1. AlBNP (P-6m2, #187), +3% strain applied along the [11-20] axis: PET-OMat-S+D3(BJ) (machine-learned potential) volume 14.3 Å³ per atom